When Br5 Cl2 Cs3 Sr2 (I4/mmm) is calculated with r2SCAN+rVV10, the magnitude of the Cl quadrupole coupling constant is 0.385 MHz and the highest ν_NQR(Cl) is 0.192 MHz. We ran DFT-r2SCAN on Co1 O7 Sr3 Ta1 (Fmm2) and found that its average cobalt spin moment with its induced spin polarisation included is 3.63 Bohr magnetons. When Ag1 Cr1 F2 Te1 (P4/mmm) is calculated with DFT-r2SCAN, the ΔE_f is -1.65 eV/atom. We ran DFT-r2SCAN on RaSbO2Br (Cmcm) and found that its ΔE_f is -2.15 eV/atom. We ran r2SCAN+U+rVV10 on Cr2XeF10 (P-1) and found that its stiffness matrix element C45 is -0.9 GPa, its stiffness matrix element C46 is -1.9 GPa and its stiffness matrix element C56 is -2.5 GPa. We ran r2SCAN+rVV10 shifted to the HSE06 gap on K4CaBr6 (R-3c) and found that its energy at which direct absorption first reaches 1 per micrometre is 5.64 eV, its calculated optical absorption onset relative to E_g is 0.06 eV, its energy at which direct absorption first reaches 10 per micrometre is 6.40 eV, its absorption coefficient at 589 nm from direct transitions is 0.00 per μm and its ideal solar cell efficiency for a 0.5 μm thick absorber with direct absorption only is 0.0 %. We ran DFT-r2SCAN on Ac3 Bi1 K4 O8 (R-3m) and found that its number of electrons in occupied 3p states per K atom is 5.9, its potassium 3p band centre (filled states only, valence band top at zero) is -12.93 eV, its number of electrons in occupied 6s states per Bi atom is 1.8, its bismuth 6s band centre (filled states only, valence band top at zero) is -8.31 eV, its number of electrons in occupied 6p states per Bi atom is 1.4 and its bismuth 6p band centre (filled states only, valence band top at zero) is -2.94 eV. We ran DFT-r2SCAN on As1 Ni6 Te2 (I4mm) and found that its bulk modulus is 112 GPa. We ran DFT-r2SCAN on Au6 Ca1 In1 (Pm-3) and found that its ε′(633 nm) is -9.0 and its optical dielectric constant (imaginary part, 633 nm) is 12. When La3Pd4Cu2 (C2/m) is calculated with DFT-r2SCAN, the stiffness matrix element C44 is 15.9 GPa, the stiffness matrix element C55 is 27.4 GPa, the stiffness matrix element C66 is 16.2 GPa, the stiffness matrix element C15 is -10.7 GPa, the stiffness matrix element C25 is -24.9 GPa and the stiffness matrix element C35 is -10.3 GPa. We ran DFT-r2SCAN on Au5 Cu5 Zn2 (C2/m) and found that its ΔE_f is -0.10 eV/atom. When NaSrTmCl6 (P-31c) is calculated with r2SCAN+rVV10, the ΔE_f is -2.63 eV/atom.